With GGA-PBE, we obtain for Bi3LiNa2S6 (C2/m) (remark: doubtful: the cell and its end members may not have kept one structure) a mixing enthalpy with respect to R-3m NaBiS2 and R-3m LiBiS2 of 6.829 meV/atom.